Calculated properties

We ran DFT (r2SCAN) on Pb4S3Se (space group No. 166) and found that its lattice constant a is 4.260 Å and its lattice constant c is 41.73 Å.
When the (101) face of TaNbC2 (space group No. 141) (thickness t = 4.0 Å) is calculated with DFT (PBEsol), the density of states within about 0.2 eV of the Fermi level is 0.372 states/eV per atom.
When a substitutional In impurity at the Pb site (site 3 of 7) in Pb7SSe4Te2 (space group No. 42) (1 out of 14) is calculated with DFT (LDA) (remark: doubtful), the net spin moment of the cell is 0.331 μB and the largest spin moment on one atom is 0.127 μB.
We ran r²SCAN+rVV10 on SnS (space group Cmc21) and found that its lattice constant a is 3.982 Å, its lattice constant b is 11.47 Å, its lattice constant c is 4.321 Å, its density is 5.073 g/cm³, its mean distance to the nearest neighbour is 2.608 Å and its mean distance from S to its 3 nearest neighbours is 2.643 Å. Experiment gives SnS (herzenbergite, Pnma) a density of 5.22 g/cm³.
When the (010) face of NiSn2 (space group No. 62) (thickness t = 8.0 Å) is calculated with PET-OMat-S (machine-learned potential), the surface energy is 0.76 J/m2.
We ran hybrid DFT (HSE06) on the (010) face of GaAl2P2Sb (space group No. 8) (thickness t = 8.0 Å) and found that its theoretical smallest direct gap is 1.987 eV.
When Hf4Ta4TeSe3 (space group I4mm) is calculated with HSE06+D3(BJ), the theoretical band gap is 0.00 eV.
When BaIr (space group No. 194) is calculated with r²SCAN+D3(BJ)+SOC (remark: doubtful), the density of states within about 0.4 eV of the Fermi level is 0.487 states/eV per atom.
We ran DFT (PBEsol) on Sr2Bi2O2S3 (space group No. 12) and found that its hole mass (harmonic mean over directions) is 0.513 m_e, its shear modulus (Hill average) is 25.13 GPa, its Young's modulus (Hill average) is 64.58 GPa, its Poisson's ratio (Hill average) is 0.285 and its longitudinal speed of sound in a polycrystal is 3.728 km/s.
When the (110) surface of Ni3ZnAl2 (space group P4/mmm) (6.1 Å film) is calculated with hybrid DFT (HSE06), the work function is 4.82 eV.
We ran OFR2 on a substitutional Au impurity at the Ir site in TiIrSi (space group No. 62) (1 out of 8) and found that its density of states within about 0.4 eV of the Fermi level is 0.630 states/eV per atom.
We ran HSEsol on Ge5Si3 (space group No. 6) and found that its theoretical widest gap near the Fermi level is 0.763 eV and its theoretical gap between filled and empty levels is 0.763 eV.